{"formula": "Bi2 Pd1 Pt2", "sg": "R3̄m", "xc": "r2SCAN+SOC", "V/N [Å^3/atom]": 21}
{"formula": "anatase TiO₂", "sg": "I4₁/amd", "case": "+1.5% strain along [100], no Poisson relaxation", "experiment": "unstrained TiO2 (anatase, I41/amd): static permittivity 31", "xc": "PBEsol", "static relative permittivity": 63}
{"formula": "V2ZrS5Te", "sg": "P3m1", "xc": "rVV10", "ΔHf [eV/atom]": -1.0}
{"formula": "H1 In1 Rb1 Sb1", "sg": "P3m1", "xc": "SevenNet-0+D3(BJ) (machine-learned potential)", "remark": "without LO-TO splitting", "highest phonon wavenumber at q = 0 (without LO–TO splitting) [cm^-1]": 1150}
{"formula": "As1 F5 Tl2", "sg": "I4mm", "xc": "GW (G₀W₀@LDA)", "calculated minimum direct band gap [eV]": 5.912}
{"formula": "Ag1 Cu2 Pt1", "sg": "I4̄m2", "xc": "EAM (force field)", "VRH shear modulus G [GPa]": 42.22, "aggregate Young's modulus Y (VRH) [GPa]": 115.0, "C11 [GPa]": 158.3, "C12 [GPa]": 123.4, "C13 [GPa]": 126.5, "C33 [GPa]": 180.9}
{"formula": "Fe1 Ni1 Pt2", "sg": "P4/mmm", "xc": "r2SCAN", "density of states within about 0.2 eV of the Fermi energy [states/eV per atom]": 0.588, "mean carrier speed at the Fermi energy [10⁵ m/s]": 4.276, "electron spin polarization in an energy window around EF [%]": -52.14, "largest atomic spin magnetic moment [μ_B]": 3.505}
{"formula": "B1 Ga1 N1 P1", "sg": "P3m1", "case": "ε_biax = -1.2% in the (0001) plane", "xc": "PET-OMat-S (machine-learned potential)", "V/N [Å^3/atom]": 12}
{"formula": "Ag1 B1 Hg2 Se4", "sg": "I4̄", "xc": "HSE06", "calculated minimum direct band gap [eV]": 0.657, "hole effective mass (harmonic mean over directions) [m₀]": 0.165}
{"formula": "GaAl2N3", "sg": "P-3m1", "case": "+2.4% shear strain between [0001] and [1-100]", "xc": "PBEsol", "remark": "without LO-TO splitting", "highest phonon wavenumber at q = 0 (without LO–TO splitting) [cm^-1]": 764}
{"formula": "Fe2 Ni1 Si1", "sg": "F4̄3m", "xc": "vdW-DF", "V/N [Å^3/atom]": 12}
{"formula": "MoPt", "sg": "P4/mmm", "xc": "r2SCAN+rVV10", "density of states within about 0.2 eV of the Fermi energy [states/eV per atom]": 0.828, "mean carrier speed at the Fermi energy [10⁵ m/s]": 4.675}